[r²SCAN] tetragonal ordered Hf0.25Zr0.25Ti0.5N (I-4m2), neutral N vacancy defect (next to 1 Hf, 3 Ti and 2 Zr), cell size N_atoms = 32: average DOS within approximately ±0.4 eV of the Fermi level = 0.406 states/eV per atom
[DFT-LDA] orthorhombic WGeSi (Cmcm): lowest zone-center optical phonon frequency (negative if imaginary) = 127.8 cm-1
[TPSS] monoclinic SnGe2Te3(0 1 0) surface (Cm), 4.3 Å thin film: IP = 4.65 eV
[DFT-LDA] Ga2AlAs2Sb (P3m1), (11-20) surface, 4.1 Å film: E_vac − E_CBM = 3.97 eV
[HSE03] H2FeO2, 2D slab (remark: doubtful: the result may owe much to the strain of another method's geometry): IP = 2.50 eV
[PBEsol+D3] zinc-blende GaN(1 1 0) surface, 6.4 Å thin film: IP = 5.77 eV; vs experiment: GaN (P63mc): ionisation energy = 7.5 eV (p-type; sum of electron affinity and band gap)
[PBE+D3(BJ)] orthorhombic GaAl5AsP5 (Pmm2): calculated maximum bandgap in the neighbourhood of the Fermi energy = 1.450 eV, calculated gap between the highest occupied and lowest unoccupied levels = 1.450 eV
[GGA-PBEsol] monoclinic ordered Sc0.5In0.125Al0.25Ga0.125N (P2/m), Ge dopant on an Al site, substituted fraction x = 1/4: substitutional energy = 3.07 eV
[r²SCAN] rhombohedral MgCuO3(0001) surface (R-3), 9.1 Å thin film: E_vac − E_CBM = 7.46 eV
[PBE+D3] hexagonal BiTeI (P63mc), Se dopant on an I site, substituted fraction x = 1/8 (remark: doubtful: the moment doesn't fit the electron count, so bands are partly filled on this k-mesh): net spin magnetisation per cell = 0.889 Bohr magnetons, largest local magnetic moment (spin contribution) = 0.288 Bohr magnetons
[rSCAN] cubic NaBaGa3P4 (P-43m) (remark: doubtful: it includes the strain energy of another functional's geometry): formation energy per atom = -0.17 eV atom⁻¹
[BLYP] WRh3 (P63/mmc), (0001) surface, 6.5 Å film: workfunction = 4.90 eV